Simulation summary

At the r2SCAN+rVV10 level, a wurtzite GaN(0001) film sandwiched between N-terminated HfN(111) electrodes under short-circuit conditions (8 cation planes thick, rock-salt HfN strained to fit the film, abrupt single-domain model, at the interface that the polarization points away from) (remark: not checked against measurements; an electrode reconstructed) shows an areal number density of film N to electrode Hf contacts of 11.4 per nm², a shortest distance from a film nitrogen atom to an electrode hafnium atom of 2.16 Å, an average contact length d_avg from nitrogen in the film to hafnium in the electrode of 2.16 Å, an areal number density of film Ga to electrode Hf contacts of 34.2 per nm², a shortest distance from a film gallium atom to an electrode hafnium atom of 3.36 Å and an average contact length d_avg from gallium in the film to hafnium in the electrode of 3.37 Å.

According to r2SCAN+rVV10, a wurtzite AlN(0001) capacitor with Hf(0001) electrodes under short-circuit boundary conditions (8 cation planes thick, hcp Hf strained to fit the film, single domain, at the interface that the polarization points away from) (remark: not checked against measurements; an interface reacted) has an areal number density of film N to electrode Hf contacts of 72.1 per nm², a shortest distance from a film nitrogen atom to an electrode hafnium atom of 2.21 Å, an average contact length d_avg from nitrogen in the film to hafnium in the electrode of 2.22 Å, an areal number density of film Al to electrode Hf contacts of 36.0 per nm², a shortest distance from a film aluminum atom to an electrode hafnium atom of 2.85 Å and an average contact length d_avg from aluminum in the film to hafnium in the electrode of 2.85 Å.

According to r2SCAN+rVV10, a shorted capacitor of wurtzite Al0.67Sc0.33N (0001) between N-ended HfN(111) electrodes (8 cation planes thick, ordered alloy with zigzag chains of the rarer cation, rock-salt HfN strained to fit the film, abrupt single-domain model, at the interface that the polarization points away from) (remark: not checked against measurements; an electrode reconstructed) has an areal number density of film N to electrode Hf contacts of 7.2 per nm², a shortest distance from a film nitrogen atom to an electrode hafnium atom of 2.06 Å, an average contact length d_avg from nitrogen in the film to hafnium in the electrode of 2.06 Å, an areal number density of film Al to electrode Hf contacts of 14.5 per nm², a shortest distance from a film aluminum atom to an electrode hafnium atom of 3.29 Å and an average contact length d_avg from aluminum in the film to hafnium in the electrode of 3.32 Å.